First-principles data

## H4CdZnO4 (P2/m), sheet, 2 layers
rev-vdW-DF2 results
cleavage energy: 0.49 J/m2

## antimony selenide (Pnma), free-standing 2D crystal, 1L nanosheet
PET-OMat-S+D3(BJ) (machine-learned potential) results
cleavage energy: 0.53 J/m2

## ordered ZrS₀.₅SeTe₀.₅ (Pm), free-standing 2D crystal, 1L nanosheet
PBE+D3(BJ) results
cleavage energy: 0.43 J/m2

## WSSe (P3m1), free-standing 2D crystal, N = 3 layers
PBE+D3(BJ) results
cleavage energy: 0.61 J/m2

## 1T-hafnium diselenide, free-standing 2D crystal, N = 2 layers
PET-OMat-S+D3(BJ) (machine-learned potential) results
cleavage energy: 0.44 J/m2

## GeSb₂Se₂Te₂ (R3m), free-standing 2D crystal, 1L nanosheet
optB88-vdW results
cleavage energy: 0.42 J/m2

## InSbSTe₂ (R3m), free-standing 2D crystal, N = 3 layers
PET-OMat-S+D3(BJ) (machine-learned potential) results
cleavage energy: 0.43 J/m2

## yttrium monochloride (R-3m), free-standing 2D crystal, 1L nanosheet
DFT-LDA results
cleavage energy: 0.19 J/m2

## SnSSe (C2/m), free-standing 2D crystal, N = 2 layers
PET-MAD-S 1.6+D3(BJ) (machine-learned potential) results
cleavage energy: 0.31 J/m2

## NbOSe (P6₃mc), free-standing 2D crystal, 1L nanosheet
DFT-LDA results
cleavage energy: 0.16 J/m2

## BiSbSTe₂ (R3m), free-standing 2D crystal, N = 2 layers
PBE+D3(BJ) results
cleavage energy: 0.48 J/m2

## PtPdS4 (P2/m), sheet, 1 layer
PBE+D3(BJ) results
cleavage energy: 0.61 J/m2

## ordered TiNCl₀.₅Br₀.₅ (Pmm2), free-standing 2D crystal, 1L nanosheet
PET-MAD-S 1.6+D3(BJ) (machine-learned potential) results
cleavage energy: 0.29 J/m2

## vanadium(III) oxychloride (Pmmn), free-standing 2D crystal, N = 2 layers
PBE+D3(BJ) results
cleavage energy: 0.27 J/m2

## ordered W₀.₅Mo₀.₅S₂ (Pmma), free-standing 2D crystal, N = 4 layers
PBE+D3(BJ) results
cleavage energy: 0.56 J/m2

## SnGeSSe (Pmc21), sheet, 4 layers
DFT-LDA results
remark: doubtful
cleavage energy: 0.49 J/m2

## WMoSe4 (Cm), sheet, 1 layer
PET-OMat-S+D3(BJ) (machine-learned potential) results
cleavage energy: 0.54 J/m2

## LaI3 (R-3), sheet, 2 layers
vdW-DF-cx results
cleavage energy: 0.21 J/m2

## GST124 (R3m), free-standing 2D crystal, N = 2 layers
DFT-LDA results
cleavage energy: 0.46 J/m2

## ScSbSTe₂ (R3m), free-standing 2D crystal, N = 3 layers
PBE+D3(BJ) results
cleavage energy: 0.89 J/m2

## 3R-molybdenum ditelluride (R3m), free-standing 2D crystal, 1L nanosheet
r²SCAN+rVV10 results
cleavage energy: 0.35 J/m2

## aluminum chloride (C2/m), free-standing 2D crystal, N = 4 layers
r²SCAN+D3(BJ) results
cleavage energy: 0.20 J/m2

## Janus PtSSe, free-standing 2D crystal, 1L nanosheet
PBE+D3(BJ) results
cleavage energy: 0.64 J/m2

## SnCuO2 (P4mm), sheet, 4 layers
PBE+D3(BJ) results
cleavage energy: 0.39 J/m2